We ran rev-vdW-DF2 on Nb in place of one Mo atom 0.1 Å below the Mo/Si-terminated tetragonal MoSi2(110) surface and found that its h_Nb above the clean-surface top atomic plane is 0.08 Å, its distance of Nb from the ideal lattice position is 0.18 Å, its shortest Nb–Si distance is 2.65 Å, its Bader charge on Nb is 0.70 e and its greatest distance moved by a host atom is 0.05 Å. When Nb-for-N substitution at one site 4.3 Å below the TiN(100) surface (Nb moves off-site on relaxation) is calculated with rev-vdW-DF2, the h_Nb above the clean-surface top atomic plane is -4.69 Å, the distance of Nb from the ideal lattice position is 0.96 Å, the shortest Nb–N distance is 2.21 Å, the shortest Nb–Ti distance is 2.22 Å, the Bader charge on Nb is 0.01 e and the greatest distance moved by a host atom is 0.57 Å. We ran rev-vdW-DF2 on Si/Ti-terminated TiSi(210) with one Ti atom 3.1 Å below the surface replaced by Nb (b < c < a setting) and found that its h_Nb above the clean-surface top atomic plane is -3.14 Å, its distance of Nb from the ideal lattice position is 0.01 Å, its shortest Nb–Si distance is 2.60 Å, its shortest Nb–Ti distance is 2.97 Å, its Bader charge on Nb is 0.69 e and its greatest distance moved by a host atom is 0.05 Å.